Simulation summary

CuSO₃ (space group C2/m), F_O (2-fold site), substitution level 1/18 | r2SCAN+D3(BJ) (remark: doubtful) | ΔE_sub -0.14 eV
ordered LaP₀.₅As₀.₅(112̄0) surface (space group R3̄m), t_film = 8.5 Å | r2SCAN | average nearest-neighbour interatomic distance 2.879 Å | distance between the top and bottom atomic planes of the slab 6.419 Å | smallest interatomic separation 2.856 Å
Sc₂Zn₃Si (space group Fmmm), neutral V_Zn (site 1 of 2), pure-element reservoirs, 36-atom supercell | vdW-DF2 (remark: doubtful: it includes the strain energy of another functional's geometry) | E_form 0.44 eV
Zn3S2Te (space group P3m1), (11-20) surface, 5.9 Å film | HSE06 | average nearest-neighbour interatomic distance 2.346 Å | distance between the top and bottom atomic planes of the slab 4.801 Å | smallest interatomic separation 2.267 Å
Cu10Sn5Te13I2 (space group P1), far pair | BEEF-vdW (remark: doubtful: the average over energy may be far from the value at the Fermi level itself, and can even change the other way) | electronic density of states near the Fermi level (within about 0.4 eV) 0.336 states/eV per atom
LaRhNiSnSb (space group Cmme), In_Sb, substitution level 1/6 | HSE06 (remark: doubtful: it includes the strain energy of another functional's geometry) | ΔE_sub 1.09 eV
Mg3Au4Zn (space group P4/mmm) | HSE06 | electronic density of states near the Fermi level (within about 0.2 eV) 0.237 states/eV per atom
Sc6BiO12 (space group R-3), neutral Bi interstitial, 38-atom cell | r2SCAN | largest displacement of a host atom 1.528 Å
ordered In₂Se₀.₂₅S₀.₇₅ (space group Cm) | PBEsol | volume 24.4 Å3/atom
FeOBr (space group P2/c) | r2SCANh | calculated max. energy gap near E_F 2.426 eV | calculated energy gap between occupied and unoccupied states 2.426 eV | largest on-site spin moment 3.962 Bohr magnetons
NbMoWPt₂Si₆ (space group Cm) | LDA | calculated bandgap energy 0.00 eV
RhPd₅(110) surface (space group P4/mmm), t_film = 7.7 Å | PBEsol | calculated bandgap energy 0.00 eV